Computed values

DFT-LDA gives Sc4CNS2 (P2/m) a density of states within about 0.4 eV of the Fermi level of 0.255 states/eV per atom.
r2SCAN+D3(BJ)-ATM predicts that P at the S position (next to 1 Cu and 3 Rh) in Rh3Cu3S8 (R-3m) (3.12% P) has a density of states within about 0.4 eV of the Fermi level of 0.564 states/eV per atom.